DFT results

[r2SCAN+rVV10] ZnMe2 adsorbed on TiN(111), with a full layer of NH in the places of the next N, coverage 1.08 per nm², intact (remark: not checked against measurements; an idealized termination): adsorption energy, negative when adsorption is favourable = -0.43 eV
[rev-vdW-DF2//r2SCAN+rVV10] Ru(EtCp)2 adsorbed on Ge(100)-(2×1), with one Cl on each dimer atom, non-dissociative adsorption, θ = 0.78 nm⁻² (remark: not checked against measurements; the gap nearly closes, so it's sensitive to the cell and method): adsorption energy, negative when adsorption is favourable = -0.66 eV
[HSE06-D3//r2SCAN+rVV10] SiMe3Cl adsorbed on bare α-quartz SiO2(0001), closed by siloxane bridges, coverage 0.70 per nm², intact (remark: not checked against measurements): adsorption energy, negative when adsorption is favourable = -0.45 eV
[ωB97M-V//r2SCAN+rVV10] atomic O adsorbed on Si0.5Ge0.5(100)-(2×1), with one Cl on each dimer atom, adsorbate surface density 0.82 × 10¹⁸ m⁻² (remark: not checked against measurements; one random arrangement of the alloy; a bond of the surface opens): adsorption energy, negative when adsorption is favourable = -6.61 eV, adsorption energy with respect to 1/2 O2(g) = -3.93 eV
[rev-vdW-DF2] tricarbonyl(1,3-cyclohexadiene)ruthenium adsorbed on bare β-Mo2N(001), non-dissociative adsorption, θ = 0.69 nm⁻² (remark: the same calculation in r2SCAN+rVV10 missed its lab check; the surface is metastable, as it has a lower form; at best metastable, as a reacted form is lower in r2SCAN+rVV10): adsorption energy, negative when adsorption is favourable = -3.16 eV
[RPBE-D3//r2SCAN+rVV10] atomic F adsorbed on GaN(0001), with H on three in four of the top Ga atoms, adsorbate surface density 0.95 × 10¹⁸ m⁻² (remark: not checked against measurements; a self-trapped state could be lower; the gap nearly closes, so it's sensitive to the cell and method; the slab has an unscreened polarization field; at best metastable, as a reacted form is lower in r2SCAN+rVV10): adsorption energy, negative when adsorption is favourable = -3.05 eV, adsorption energy with respect to 1/2 F2(g) = -2.07 eV
[vdW-DF2] SO2/Co(0001), clean surface, non-dissociative adsorption, θ = 1.19 nm⁻² (remark: the same calculation in r2SCAN+rVV10 missed its lab check): adsorption energy, negative when adsorption is favourable = -1.08 eV
[HSE06-D3//r2SCAN+rVV10] CO adsorbed on a free monolayer of WS2, coverage 0.72 per nm², intact (remark: not checked against measurements): adsorption energy, negative when adsorption is favourable = -0.17 eV
[rev-vdW-DF2] AlMe2Cl adsorbed on bare cubic TaN(100), distorted, coverage 0.65 per nm², intact (remark: the same calculation in r2SCAN+rVV10 missed its lab check; the thin slab distorts; counts from the monomer, though the vapour can be largely dimers; the surface is metastable, as it has a lower form): adsorption energy, negative when adsorption is favourable = -2.36 eV
[rev-vdW-DF2//r2SCAN+rVV10] AlMe2(OiPr) adsorbed on bare rutile TiO2(110), non-dissociative adsorption, θ = 0.87 nm⁻² (remark: not checked against measurements; depends on the slab's thickness; counts from the monomer, though the vapour can be largely dimers; at best metastable, as a reacted form is lower in r2SCAN+rVV10): adsorption energy, negative when adsorption is favourable = -2.41 eV
[r2SCAN+rVV10] adsorbed TiCl4 on clean NiAl(110), non-dissociative adsorption, θ = 1.08 nm⁻² (remark: this method missed its lab check): adsorption energy, negative when adsorption is favourable = -1.76 eV
[ωB97M-V//r2SCAN+rVV10] AlMe2Cl adsorbed on fluorinated bixbyite In2O3(111), with 3.4 bridging F per nm², non-dissociative adsorption, θ = 0.56 nm⁻² (remark: not checked against measurements; counts from the monomer, though the vapour can be largely dimers; at best metastable, as a reacted form is lower in r2SCAN+rVV10): adsorption energy, negative when adsorption is favourable = -2.45 eV
[RPBE//rev-vdW-DF2] CH3C(O)CHCCH2* on Al/Ir-terminated IrAl(110) (remark: the same calculation in rev-vdW-DF2 missed its lab check): surface binding energy of the adsorbate, E_b (negative if bound) = -1.58 eV, ΔE_f (vs. CH4(g), H2O(g), H2(g)) = 6.18 eV
[r2SCAN+rVV10] AlCl3/Si(100)-(2×1)-Br (one Br bonded to each dimer atom), non-dissociative adsorption, θ = 0.85 nm⁻² (remark: not checked against measurements; counts from the monomer, though the vapour can be largely dimers): adsorption energy, negative when adsorption is favourable = -0.53 eV
[RPBE//rev-vdW-DF2] CH3CCH adsorbed on the Cu(111) surface (remark: the same calculation in rev-vdW-DF2 missed its lab check): surface binding energy of the adsorbate, E_b (negative if bound) = -0.47 eV, formation energy ΔE_f with respect to gaseous CH4 and H2 = 4.50 eV
[r2SCAN+rVV10//rev-vdW-DF2] CO adsorbed on Si-terminated tetragonal MoSi2(112) precovered with 7.3 O per nm², 1.24 nm² cell (remark: the same calculation in rev-vdW-DF2 missed its lab check on clean surfaces; the surface itself rearranges; the layer rearranges into a lower form than its reference; the layer has a lower arrangement that the search missed; may include a further rebuilding of the surface): surface binding energy of the adsorbate, E_b (negative if bound) = -1.34 eV, ΔE_ads relative to the clean surface (positive = weaker adsorption) = -0.63 eV
[rev-vdW-DF2] SiH3F adsorbed on the Mo(321) surface (remark: this method missed its lab check; some starts fell apart, so it may be short-lived): surface binding energy of the adsorbate, E_b (negative if bound) = -2.31 eV, ΔE_f (vs. HF(g), SiH4(g), H2(g)) = -3.41 eV
[RPBE-D3//r2SCAN+rVV10] atomic O adsorbed on hydroxylated monoclinic ZrO2(001), with 7.5 bridging OH per nm², coverage 0.93 per nm² (remark: not checked against measurements; a bond of the surface opens): adsorption energy, negative when adsorption is favourable = -2.12 eV, adsorption energy with respect to 1/2 O2(g) = 0.77 eV
[ωB97M-V//r2SCAN+rVV10] TiCl4 on the P-dimer-terminated InP(100)-(2×2) surface with one H on each dimer, non-dissociative adsorption, θ = 0.72 nm⁻² (remark: not checked against measurements): adsorption energy, negative when adsorption is favourable = -1.14 eV
[r2SCAN+rVV10] SiH3Cl/fluorinated m-HfO2(-111) (18.3 F nm⁻²), non-dissociative adsorption, θ = 0.76 nm⁻² (remark: not checked against measurements; the surface is metastable, as it has a lower form): adsorption energy, negative when adsorption is favourable = -0.44 eV
[HSE06-D3//r2SCAN+rVV10] NMe3 adsorbed on β-Si3N4(0001) with 6.0 NH2 and 6.0 NH per nm², non-dissociative adsorption, θ = 0.67 nm⁻² (remark: not checked against measurements): adsorption energy, negative when adsorption is favourable = -0.40 eV
[r2SCAN+rVV10//rev-vdW-DF2] Co(iPr-amd)2 adsorbed on Co/Si-terminated CoSi(100), iPr-amd: N,N'-diisopropylacetamidinate (remark: the same calculation in rev-vdW-DF2 missed its lab check; the energy of spin polarization is rev-vdW-DF2's; close to its periodic image, so may depend on the cell's size; may be bound too weakly, as this method favours another spin; the slab's lower magnetic state isn't used): surface binding energy of the adsorbate, E_b (negative if bound) = -3.99 eV
[r2SCAN+rVV10//rev-vdW-DF2] CH2CHCCH* on Co/Si-terminated CoSi2(110) (remark: the same calculation in rev-vdW-DF2 missed its lab check): surface binding energy of the adsorbate, E_b (negative if bound) = -3.09 eV, formation energy ΔE_f with respect to gaseous CH4 and H2 = 4.54 eV
[rev-vdW-DF2] CH3* on Al/Co-terminated CoAl(110) (remark: this method missed its lab check): surface binding energy of the adsorbate, E_b (negative if bound) = -2.30 eV, formation energy ΔE_f with respect to gaseous CH4 and H2 = 0.16 eV